First-principles data

Task: estimate the r2SCAN result for BaMgMnN2 (space group P4/nmm).
Answer: mass density 5.36 g/cm^3, decomposition energy ΔEd (compound minus competing phases) 84 meV/atom and cohesion energy 4.02 eV atom⁻¹

Task: estimate the r2SCAN+D3 result for NaOH (space group P4mm).
Answer: formation energy -1.4 eV atom⁻¹
Measurements on NaOH (Cmcm) find a formation enthalpy of -1.471 eV/atom (298 K).